Computed values

Ti(NMe2)4 adsorbed on a free monolayer of MoS2, with one top S in 16 missing, coverage 0.72 per nm², intact; r2SCAN+rVV10 (remark: the gap nearly closes, so it's sensitive to the cell and method); deformation energy of the surface 0.00 eV; deformation energy of the adsorbate 0.06 eV; interaction energy of the deformed adsorbate and surface -0.83 eV; nonlocal dispersion term of the adsorption energy -0.64 eV